Computed values

formula; space group; system; method; remark; result
the sublimation 1/2 In2(C7H8NO)2(Me)4(s) → InC9H14NO(g) (C7H8NO has SMILES CC([O-])c1ccccn1); -; molecular crystal, space group P2/c, 2 formula units per primitive cell, hypothetical packing copied from the Ga analogue; rev-vdW-DF2; "this method missed its lab check on differences between like compounds; this functional's sublimation energies depend on the pseudopotentials"; "static sublimation energy (no vibrations) 143.4 kJ/mol; sublimation enthalpy at 298 K (estimated as the static energy minus 2RT) 138.5 kJ/mol"
clean (111) surface of iridium; -; "surface Ir atom (bonded to 9 Ir, and to Si of the adsorbate; 0.1 Å above the adsorbate-free surface's top heavy atom; one of 3 alike) beside reacted Si2Cl6 (split into Cl2Si (on Ir), Cl3Si (on Ir) and Cl (on Ir)), areal coverage of 0.98 per square nanometer"; r²SCAN+rVV10; other products may be lower; "shortest bond length Ir-Ir 2.64 Å; longest bond length Ir-Ir 2.79 Å; bond length Ir-Si (to the adsorbate) 2.30 Å"
ZrO₂, tetragonal, S.G. P42/nmc, cation sites 3.12% In and 3.12% Ta; -; 0 GPa, Zr₃₀InTaO₆₄ quasirandom supercell, single configuration; r²SCAN; not checked against measurements; computed band gap (counting any defect levels) 4.46 eV
low-density amorphous structure of InGaZnO₄ at 5.53 grams per cubic centimetre; -; "O atom (bonded to 1 In, 1 Ga and 2 Zn; 3.98 Å from the defect) at interstitial H (charge +1; as a hydroxyl; nearest metals Zn at 2.3 Å, Ga at 2.4 Å, Zn at 2.8 Å, Zn at 2.9 Å and Zn at 3.1 Å)"; LAK on r²SCAN geometries; "such values missed their lab check; a learned potential made the glass; the sign means little, as η is near 1"; quadrupole coupling C_Q of ¹⁷O -2.34 MHz
shorted PbTiO₃-based FeCAP (P4mm phase, (001) orientation) with Pt(001) electrodes; -; 17 cation planes thick, ending in PbO, fcc Pt strained to fit the film, abrupt single-domain model, with Ca in place of all the outermost cations at its top interface, polarized toward the top interface, planes counted from the interface that the polarization points away from; r²SCAN+rVV10; not checked against measurements; "density of states at the Fermi level in cation plane 1 0.12 per eV per cation; density of states at the Fermi level in cation plane 2 0.041 per eV per cation; density of states at the Fermi level in cation plane 3 0.0053 per eV per cation; density of states at the Fermi level in cation plane 4 0.0027 per eV per cation; density of states at the Fermi level in cation plane 5 0.00018 per eV per cation; density of states at the Fermi level in cation plane 6 0.00017 per eV per cation"
hcp Ru(0001) roughened by 0.5 monolayer of its own atoms on random lattice sites and then under a thin melt-quenched RuO2 layer; -; 41×10¹⁴ atoms/cm² in the layer, 2-sample average, 101 Å² lateral cell; r²SCAN + Boltzmann transport; "this method missed its lab check; a learned potential made the layer"; "diffuseness 1 - p of electron scattering (share of drift momentum lost, 0 if specular) 0.791; added resistivity times thickness per surface of a thick film 5.66 μΩ cm nm"
NO* + * → N* + O* on Si-terminated tetragonal MoSi₂(112), with * a surface site; -; -; RPBE//rev-vdW-DF2; "not checked against measurements; the surface itself rearranges"; reaction energy (each species adsorbed separately) -2.53 eV
amorphous Ta2O5 with 4.7 OH per nm²; -; reaction O-H* + HfCp2Me2 → O-Hf(C5H5)2Me* + CH4 (HfCp2Me2 = bis(cyclopentadienyl)dimethylhafnium), 1.27 nm² cell, gas at 10 Pa; transition-state theory on ωB97M-V//r²SCAN+rVV10; "not checked against measurements; one patch of a glass that a learned potential made; the slab has a lower form"; "Arrhenius activation energy of desorption of the gaseous product (250 °C) 0.14 eV; log10 of the rate constant of desorption of the gaseous product in s⁻¹ (250 °C) 11.7"
model 3 of the SiO₂/Si(001) interface; -; Si dangling bond (backed by three Si, a centre of the Pb family) with added Cl near the interface, in the silicon, 0.9 Å away from interface 1; HISS; "one site in one model; the site was built around H, so may be tight; a lower structure may be missing; not checked against measurements"; "binding energy (positive if bound) relative to a free Cl atom (charge 0 before and after) 3.86 eV; binding energy (positive if bound) relative to a free Cl atom (Fermi level at the VBM of Si) 3.79 eV; binding energy (positive if bound) relative to a free Cl atom (Fermi level at mid-gap of Si) 3.86 eV; binding energy (positive if bound) relative to a free Cl atom (Fermi level at the CBM of Si) 3.65 eV"
zero-bias (short-circuit) capacitor with Ru(0001) contacts on both sides of a P21/c ZrO₂(001) layer; -; 8 cation planes thick, clamped to the polar phase's lattice, twofold axis a along the polar phase's long axis, hcp Ru strained to fit the film, abrupt single-domain model; PBEsol on r²SCAN+rVV10 geometries; "not checked against measurements; the electrode is strained by up to 5.5%"; out-of-plane electric field in the film (magnitude) 0.0 MV/cm
amorphous In-Ga-O with In:Ga = 1:1; -; "In atom (bonded to 4 O; 3.46 Å from the defect) at an O vacancy holding one H (charge +1; as H on metal; the missing O was bonded to 3 In; nearest metals In at 2.0 Å, In at 2.1 Å, In at 2.5 Å, Ga at 3.2 Å and In at 3.5 Å)"; HSE06 on r²SCAN geometries; "such values missed their lab check, which had only other elements; a learned potential made the glass"; quadrupole coupling C_Q of ¹¹⁵In 317 MHz
gas-phase dissociative ionization e⁻ + AsMe2Ph → AsMe2⁺ + Ph + 2 e⁻; -; -; PBE0-D3(BJ)//ωB97X-D3(BJ); not checked against measurements; thermochemical threshold energy at 0 K 10.99 eV
Ru(0001)-(2×2)-O (0.25 ML, hcp sites); -; reaction Ru(EtCp)2 → Ru(EtCp)* + EtCp* (Ru(EtCp)2 = bis(ethylcyclopentadienyl)ruthenium), 1.01 nm² supercell; rev-vdW-DF2//r²SCAN+rVV10; not checked against measurements; reaction energy (from the separated reactants to the adsorbed products, with the surface annealed) -0.82 eV
amorphous Si₃N₄ with 4.3×10¹⁴ cm⁻² NH₂ and 4.3×10¹⁴ cm⁻² NH; -; "reaction N-H* + Hf(MeCp)2Me(OMe) → N-Hf(MeCp)2Me* + MeOH (Hf(MeCp)2Me(OMe) = methoxo(methyl)bis(methylcyclopentadienyl)hafnium) at a full inhibitor layer of butanal (bound by butanal → C4H8O*; 0.9 per nm²), 1.16 nm² supercell"; optB88-vdW//r²SCAN+rVV10; "not checked against measurements; its edge-sharing tetrahedra may be unusually reactive; one patch of a glass that a learned potential made; the slab has a lower form"; "transition-state energy (relative to the separated reactants) -0.11 eV; activation barrier (from the adsorbed state) 1.29 eV; shift of the transition-state energy by the inhibitor (inhibited less uninhibited surface, each at its best site) 0.12 eV; reaction energy (from the separated reactants to the adsorbed products) -0.67 eV; reaction energy (from the separated reactants to the separated products) -0.13 eV"
aqueous conversion of [Co(HO2)2(H2O)3] (trigonal bipyramidal, quartet, ligand bound by 2 O, protonated at O ×2) to [Co(HO2)2(H2O)2] (tetrahedral, quartet, ligand bound by 2 O, protonated at O ×2); -; "balanced by liquid water; ligand, in any protonation state: peroxide"; LC-ωPBE-D3(BJ)/SMD//B3LYP-D4 with no outer waters; not checked against measurements; standard Gibbs energy change at 25 °C 6.9 kJ/mol
diamond cubic Si; Fd-3m; Ir on Si's site, charge +1; HSE06; from a small supercell, whose images affect the defect strongly; on-site force constant of Ir (in any direction) 18.0 eV/Å²